Computed values

At the DFT-r2SCAN level, a V_N^× center in Sc7Ti22TaW3N33 (P1, No. 1) (N-rich growth conditions) shows a defect formation enthalpy ΔH_f of 2.9 eV.
According to DFT-r2SCAN, Sn3SiO4(PO4)2 (P212121) has an atomic volume of 14 A^3/atom.
According to r2SCAN+rVV10, the (110) face of Ba3Sn2(BO3)3Br (C222_1, No. 20) has a VBM depth below vacuum (semi-local functional) of 5.48 eV and a semi-local DFT electron affinity (EA) of 2.42 eV.
According to DFT (LDA), Ho14Si4As13 (P-3m1, No. 164) (compare: mixture) (remark: 4f levels left out) has a DFT-LDA atomic volume of 21.89 A^3/atom and a LDA-calculated formation enthalpy ΔH_f at 0 K of -1.369 eV per atom.
At the DFT-r2SCAN level, KBa4AuS4 (I4/mmm) shows a net magnetization of 0.0 μ_B/atom.
According to r2SCAN+rVV10, In4Se5 (Cmcm, No. 63) has a calculated density of 5.39 g/cc, a formation energy with respect to competing phases of 54 meV atom⁻¹ and a cohesive energy E_c of 3.29 eV per atom.
According to DFT-r2SCAN, V3AuC2 (P2/m, No. 10) has a bulk modulus B of 214 GPa.
At the r2SCAN+rVV10 level, the (100) face of CdBeSiTe4 (I-4, No. 82) shows a surface energy per unit area of 0.5 J/m^2.
According to DFT-r2SCAN, the (321) surface of RaRh2P4 (I4/mmm) has a WF of 3.7 eV.
At the r2SCAN0 level, Ca15CuO16 (Immm) (remark: the magnetic order is undecided) shows a maximum on-site magnetic moment of 0.79 μ_B, a volume magnetization μ_0M of 0.03 T and an energy advantage of parallel spin alignment over the best alternative arrangement of 0.0 meV per magnetic atom.
At the DFT-r2SCAN level, the (001) face of Zr2TaCN2 (I4/mmm, No. 139) shows a surface energy per unit area of 1.2 J/m^2.
At the DFT-r2SCAN level, ordered Na0.25Li0.75MgSbO4 (C2, No. 5) shows a net magnetization of 0.0 μ_B/atom.
At the DFT-r2SCAN level, interstitial H in V3OsBe8 (P3m1) shows an E_b of one added H atom of -0.10 eV, a change in cell volume induced by one extra hydrogen atom of 2.3 Å^3 and a net spin moment change of the simulation cell after inserting one hydrogen atom of 0.00 μ_B.
According to r2SCAN+rVV10, K4MgI6 (R-3c, No. 167) has a bulk modulus B of 15 GPa.
At the DFT-r2SCAN level, Ge9O17 (P2_1, No. 4) shows a shear modulus μ of 121 GPa and a Young's modulus E of 300 GPa.
At the DFT-r2SCAN level, a V_C^× center in Nb4AlC2 (P6_3/mmc, No. 194) (C-rich growth conditions) shows a defect formation enthalpy ΔH_f of 3.1 eV.
According to DFT-r2SCAN, the (001) surface of CsAg7Bi8F32 (P4/mmm) has a surface energy per unit area of 0.3 J/m^2.
At the DFT-r2SCAN level, NaV8S10 (Pm, No. 6) shows a calculated density of 3.78 g/cc, a formation energy with respect to competing phases of 39 meV atom⁻¹, a cohesive energy E_c of 4.86 eV per atom and a DOS at the Fermi level of 0.24 per eV per atom.
According to r2SCAN+rVV10, the (201) surface of HfNb3Se2 (C2/m) has a WF of 4.0 eV.
Experimentally, LiF (Fm-3m) has a density of 2.6 g/cm³ (single crystal, 293 K) and a cohesive energy of 854.33 kJ/mol (298.15 K, atomisation enthalpy at 298 K). At the DFT-r2SCAN level, LiF (lithium fluoride) (P6_3/mmc, No. 194) shows a calculated density of 2.70 g/cc, a formation energy with respect to competing phases of 23 meV atom⁻¹ and a cohesive energy E_c of 4.38 eV per atom.
At the DFT-HSE06 level, ZnBe3Te4 (P6_3mc, No. 186) shows a calculated smallest direct gap of 2.50 eV.
At the DFT-r2SCAN level, ScSnTe2 (R-3m) shows an atomic volume of 30 A^3/atom.
According to r2SCAN+rVV10, the (0001) face of Y4As2Se3 (P-3m1, No. 164) has a VBM depth below vacuum of 6.9 eV.
According to a fit to the RPA's screening (on r2SCAN's bands), Ga16BiAs15 (P-4m2, No. 115) has an inverse screening length μ of 1.19 Å⁻¹.